Computed values

Ba2Ca6ZnAg3 [I4mm] / DFT (PBEsol) / mean density of states in a window of roughly ±0.4 eV centred on E<sub>F</sub> 0.859 states/eV per atom / G<sub>Hill</sub> 12.96 GPa / Young's modulus E in the Hill approximation 33.00 GPa / maximum zone-centre phonon frequency ω<sub>max</sub> of the modelled cell 180.7 1/cm / alloy formation enthalpy from the P4mm parent compounds BaCa<sub>3</sub>Zn<sub>2</sub> and BaCa<sub>3</sub>Ag<sub>2</sub> 2.403 meV/atom / Poisson's ratio (Voigt–Reuss–Hill average) 0.273